ZrWC2, slab model of the (11-20) surface, film thickness ~9 Å, plane indexed on the ordered lattice, V replacing the outermost W atoms | DFT-r2SCAN | net spin moment: 0.09 μB/atom